Q: What does optB86b-vdW give for Ta$_{3}$NbRu$_{2}$ (space group #38)?
A: The energy relative to the composition-weighted average of Ta$_{2}$Ru and Nb$_{2}$Ru in their I4/mmm forms is -1.581 meV atom⁻¹.